First-principles data

Q: What does r2SCAN give for interstitial C at the Σ5 (310)[001] symmetric tilt grain boundary in θ-CuAl2 (1.1 at/nm² of solute) (remark: not checked against measurements; may include another fault beside the boundary)?
A: The segregation energy at the most favorable site relative to the corresponding bulk CuAl2 site, negative if segregating is -0.29 eV.